Computed values

Calculations on the reaction Cl* + Hf(MeCp)2Me(OMe) → Me* + Hf(MeCp)2Cl(OMe) (Hf(MeCp)2Me(OMe) = methoxo(methyl)bis(methylcyclopentadienyl)hafnium) on (-111) facet of monoclinic HfO2 bearing 2.3 terminal and 6.9 bridging chlorine atoms per square nanometer (surface cell area 1.31 nm², p = 10 Pa) with transition-state theory on ωB97M-V//r2SCAN+rVV10 (remark: r2SCAN+rVV10 missed its lab check on sticking probabilities; includes the strain of a crowded layer) yield a log10 of the net turnover frequency in s⁻¹ at 150 °C, neglecting competing reactions of -14.5, a log10 of the net turnover frequency in s⁻¹ at 250 °C, neglecting competing reactions of -12.5, a log10 of the net turnover frequency in s⁻¹ at 350 °C, neglecting competing reactions of -11.1 and a log10 of the net turnover frequency in s⁻¹ at 450 °C, neglecting competing reactions of -10.2.
With transition-state theory on optB88-vdW//r2SCAN+rVV10, we obtain for the reaction [C7H18NO2Si]* + Ru(tmm)(CO)3 → [C7H18NO2Si]Ru(tmm)(CO)2* + CO (Ru(tmm)(CO)3 = tricarbonyl(trimethylenemethane)ruthenium) at a full inhibitor layer of (3-aminopropyl)triethoxysilane (bound by APTES + H* → SiC7H18NO2* + C2H6O; 0.7 per nm²) on methylated a-SiO2 (SiOCH model) with 2.8 Si-CH3 and 1.4 OH per nm² (surface cell area 1.45 nm², p = 10 Pa) (remark: not checked against measurements; an unconfirmed saddle; one patch of a glass that a learned potential made; the slab may have a lower form; with estimated vibrations) a log10 of the net turnover frequency in s⁻¹ at 150 °C, neglecting competing reactions of -12.5, a log10 of the net turnover frequency in s⁻¹ at 250 °C, neglecting competing reactions of -10.2 and a log10 of the net turnover frequency in s⁻¹ at 350 °C, neglecting competing reactions of -8.6.